formula; method; thermal trap depth (1st electron) [eV]; optical ionization energy of the first trapped electron [eV]; defect correlation energy U [eV]
Sn–vacancy complex in HfO2 with the vacancy on an adjacent fourfold site at Δμ(O) = −3 eV; r2SCAN (Freysoldt); 2.25; 3.83; -0.518